Calculated properties

Y2B3C5 (Amm2)
functional: r2SCAN
r2SCAN logarithmically averaged phonon energy ħω_log: 31.7 meV
λL (clean limit, r2SCAN): 50 nm
ξ_clean (r²SCAN): 52 nm
relative width of the superconducting gap distribution on the Fermi surface (r2SCAN functional): 71 %
twice the first moment of the Eliashberg function α²F(ω) in r2SCAN: 1664 meV²

KTlC4 (Cmmm)
functional: r2SCAN+rVV10
width of the photon-energy interval showing hyperbolic behaviour: 1.95 eV
CIELAB chroma C*ab: 27
CIE L*: 71
CIELAB a*: 8
yellowness (b*): 26
lowest plasma energy ħω_p over all polarisations: 0.49 eV

monoclinic Hg3O4S3 (Cm)
functional: rev-vdW-DF2
calculated Eg: 2.02 eV

orthorhombic Ga2O5Si (Pnma)
functional: r2SCAN
V/N: 11.2 Å³ per atom

Li8ZrO6 (R-3)
functional: r2SCAN
ε∞ (r2SCAN): 3.20

rhombohedral Ba2La2MgO12W2 (R-3)
functional: r2SCAN
magnetic moment: 0.00 μB/atom

Sn2SeS (Pmc21)
functional: r2SCAN
electron effective mass for density of states calculations: 0.45 m_e
lightest principal electron mass: 0.15 m_e
electron effective mass in the heaviest direction: 0.53 m_e
splitting between the lowest and next conduction bands at the conduction band minimum: 0.84 eV
m*_DOS,h: 0.63 m_e
effective hole mass mh* along the direction of smallest mass: 0.18 m_e

monoclinic Li3S2 (P2_1/c), gap: HSE06, wavelength: 330, thickness: 500
functional: r2SCAN with independent particles and HSE06's gap, at long wavelengths
independent-particle refractive index in the long-wavelength limit: 2.00
long-wavelength birefringence in the independent-particle approximation: 0.166